Within DFT-HSE06, BaIn2Sb4 (Pnma) is found to have an electron complexity factor (HSE06) of 3.5, an effective mass m* of electrons along the axis of smallest mass from the HSE06 hybrid functional of 0.10 m_0, a m_e* (HSE06, heaviest direction) of 0.98 m_0, a smallest HSE06 direct gap between the first and second conduction bands near the band edge of 0.00 eV, an assured electron Fermi-surface complexity factor N_v*K* at the HSE06 level of 3.5 and an assured DOS mass m_d* for electrons from HSE06 of 0.53 m_0. Within DFT-HSE06, PbAl2S4 (I422) is found to have an electron complexity factor (HSE06) of 1, an effective mass m* of electrons along the axis of smallest mass from the HSE06 hybrid functional of 0.31 m_0, a m_e* (HSE06, heaviest direction) of 0.32 m_0, a smallest HSE06 direct gap between the first and second conduction bands near the band edge of 0.63 eV, an assured electron Fermi-surface complexity factor N_v*K* at the HSE06 level of 1 and an assured DOS mass m_d* for electrons from HSE06 of 0.30 m_0. AgAl3As2Se2 (P-4m2) was studied in DFT-HSE06, where its electron complexity factor (HSE06) equals 0.9, its effective mass m* of electrons along the axis of smallest mass from the HSE06 hybrid functional equals 0.16 m_0, its m_e* (HSE06, heaviest direction) equals 0.20 m_0, its smallest HSE06 direct gap between the first and second conduction bands near the band edge equals 0.11 eV, its assured electron Fermi-surface complexity factor N_v*K* at the HSE06 level equals 0.9 and its assured DOS mass m_d* for electrons from HSE06 equals 0.17 m_0. TlAlTe2 (I4/mcm) was studied in DFT-HSE06, where its electron complexity factor (HSE06) equals 1, its effective mass m* of electrons along the axis of smallest mass from the HSE06 hybrid functional equals 0.43 m_0, its m_e* (HSE06, heaviest direction) equals 0.43 m_0, its smallest HSE06 direct gap between the first and second conduction bands near the band edge equals 1.78 eV, its assured electron Fermi-surface complexity factor N_v*K* at the HSE06 level equals 1 and its assured DOS mass m_d* for electrons from HSE06 equals 0.42 m_0. Within DFT-HSE06, GaAlSb2 (P-4m2) is found to have an electron complexity factor (HSE06) of 2.1, an effective mass m* of electrons along the axis of smallest mass from the HSE06 hybrid functional of 0.14 m_0, a m_e* (HSE06, heaviest direction) of 0.15 m_0, a smallest HSE06 direct gap between the first and second conduction bands near the band edge of 0.52 eV, an assured electron Fermi-surface complexity factor N_v*K* at the HSE06 level of 2.1 and an assured DOS mass m_d* for electrons from HSE06 of 0.24 m_0. In3SnI5 (P212121) was studied in DFT-HSE06, where its electron complexity factor (HSE06) equals 2.4, its effective mass m* of electrons along the axis of smallest mass from the HSE06 hybrid functional equals 0.63 m_0, its m_e* (HSE06, heaviest direction) equals 1.53 m_0, its smallest HSE06 direct gap between the first and second conduction bands near the band edge equals 0.03 eV, its assured electron Fermi-surface complexity factor N_v*K* at the HSE06 level equals 1.8 and its assured DOS mass m_d* for electrons from HSE06 equals 1.44 m_0. Within DFT-HSE06, SiSe (Cmc21) is found to have an electron complexity factor (HSE06) of 2.5, an effective mass m* of electrons along the axis of smallest mass from the HSE06 hybrid functional of 0.18 m_0, a m_e* (HSE06, heaviest direction) of 5.42 m_0, a smallest HSE06 direct gap between the first and second conduction bands near the band edge of 1.16 eV, an assured electron Fermi-surface complexity factor N_v*K* at the HSE06 level of 2.5 and an assured DOS mass m_d* for electrons from HSE06 of 0.72 m_0. chalcopyrite BeGeAs2 was studied in DFT-HSE06, where its electron complexity factor (HSE06) equals 1.8, its effective mass m* of electrons along the axis of smallest mass from the HSE06 hybrid functional equals 0.31 m_0, its m_e* (HSE06, heaviest direction) equals 0.59 m_0, its smallest HSE06 direct gap between the first and second conduction bands near the band edge equals 0.00 eV, its assured electron Fermi-surface complexity factor N_v*K* at the HSE06 level equals 1.8 and its assured DOS mass m_d* for electrons from HSE06 equals 0.55 m_0.